DFT results

Within r2SCAN molecular dynamics, the recoil ejection of H from the surface of clean Ge(100)-p(2×2) buckled-dimer surface after addition of 1.6 HCl per nm² (single recoil event of 3.286 eV, H knocked outward at 0° to the surface normal, starting 0.51 Å below the highest atom, 1 H-Ge bond to the substrate, 1.28 nm² supercell at 0 K) is found to have a ΔE_pot at 2.28 fs of 1.04 eV, a ΔE_pot at 5.34 fs of 2.32 eV, a ΔE_pot at 10 fs of 2.82 eV and a ΔE_pot at 16.69 fs of 3.02 eV.

One impact of a neutral 5 eV H atom on H-terminated Si(100)-(2×1) (one H per dimer atom) (perpendicular incidence, target point 0.1 Å from the highest Si, line 0.58 Å from H lying 1.4 Å above the top and 0.10 Å from Si lying at the top, substrate at 0 K, depth zero at the host's highest atom and negative above it) was studied in r2SCAN molecular dynamics (remark: the total energy wasn't well conserved; one trajectory, not a mean), where its ΔE_pot at 0.3 fs equals -0.01 eV, its ΔE_pot at 2.3 fs equals -0.03 eV, its ΔE_pot at 4.4 fs equals -0.05 eV, its ΔE_pot at 6.4 fs equals -0.03 eV, its ΔE_pot at 8.7 fs equals 1.08 eV and its ΔE_pot at 11.5 fs equals 2.55 eV.

Within r2SCAN molecular dynamics, one impact of a neutral 25 eV Cl atom on amorphous Si₃N₄ bearing fluorine and NH in a rearranged geometry (incident at 0° to the surface normal, trajectory 1.77 Å from H (height 0.7 Å above the top) and 1.30 Å from a top-level N, 0 K slab, depth zero at the host's highest atom and increasing inward) (remark: one trajectory, not a mean; a learned potential made the glass) is found to have a ΔE_pot at 0.8 fs of -0.21 eV, a ΔE_pot at 6.1 fs of -0.39 eV, a ΔE_pot at 11.5 fs of -0.24 eV, a ΔE_pot at 16.9 fs of 1.84 eV, a ΔE_pot at 23.4 fs of 5.51 eV and a ΔE_pot at 31.1 fs of 10.39 eV.

Within r2SCAN molecular dynamics, the recoil ejection of HfCl from the surface of clean amorphous HfO₂ after replacing O with 2 Cl at 0.8 nm⁻² (single trajectory, E_recoil = 20.46 eV, HfCl with its bridging ligands kicked collectively along the outward normal, 5 Hf–O + 1 Cl–Hf bonds to the surface, Hf depth 1.50 Å below the top atom, cell area 1.19 nm², 0 K) (remark: a learned potential made the glass) is found to have a ΔE_pot at 13.7 fs of 1.91 eV, a ΔE_pot at 25.08 fs of 3.62 eV, a ΔE_pot at 39.47 fs of 5.70 eV, a ΔE_pot at 53.89 fs of 7.01 eV, a ΔE_pot at 69.73 fs of 8.60 eV and a ΔE_pot at 89.2 fs of 9.98 eV.

The recoil ejection of W from the surface of initially clean W(110) surface with H at a coverage of 21.2 × 10¹⁴ cm⁻² (θ = 0° kick along the outward normal to W, 10.82 eV, anchored by 10 W-W and 4 W-H bonds, 1.21 Å below the highest atom, 0.85 nm² cell, 0 K, single trajectory) was studied in r2SCAN molecular dynamics, where its ΔE_pot at 16.19 fs equals 1.32 eV, its ΔE_pot at 33.79 fs equals 3.09 eV, its ΔE_pot at 51.39 fs equals 4.47 eV, its ΔE_pot at 73.39 fs equals 6.05 eV, its ΔE_pot at 99.79 fs equals 7.81 eV and its ΔE_pot at 137.19 fs equals 9.53 eV.